1. clean α-Al2O3(0001) surface, surface Al atom (bonded to 3 O, and to C of the adsorbate; 0.4 Å above the adsorbate-free surface's top heavy atom) beside intact adsorbed CH2, adsorbate coverage of 0.73 per nm²: HSE06 ΔSCF on r²SCAN+rVV10 geometries (remark: its calibration, in a metal, may not carry over) core-level Al 2p3/2 binding energy (from the vacuum level of the adsorbate-free surface, calibrated to one measured line) 78.30 eV
2. AlN(10-10), with one F on each top Al and one H on each top N, surface Al atom (bonded to F and 3 N, and to N of the adsorbate; 1.2 Å below the adsorbate-free surface's top heavy atom) beside intact adsorbed Hf(NMe2)4, adsorbate coverage of 1.08 per nm²: PBEsol ΔSCF on r²SCAN+rVV10 geometries (remark: its lab check passed, but had no case like this; its calibration, in a metal, may not carry over) core-level Al 2p3/2 binding energy (from the vacuum level of the adsorbate-free surface, calibrated to one measured line) 80.48 eV